Computed values

Task: estimate the PET-OMat-S (machine-learned potential) result for potassium lithium arsenide (KLi₂As) [R3̄m, #166].
Answer: K0 20 GPa